At the r2SCAN ΔSCF on r2SCAN+rVV10 geometries level, a surface Hf atom (bonded to 6 O, and to F of the adsorbate; 1.1 Å below the adsorbate-free surface's top heavy atom) beside intact adsorbed CF4 on clean (-111) face of HfO2 in the monoclinic phase (coverage 0.76 per nm²) (remark: its lab check passed, but had no case like this; its calibration, in a metal, may not carry over; less sure for a transition metal in a compound) shows a Hf 4f7/2 core ionization energy (relative to the vacuum level of the surface with no adsorbate, calibrated using one experimental peak) of 21.86 eV.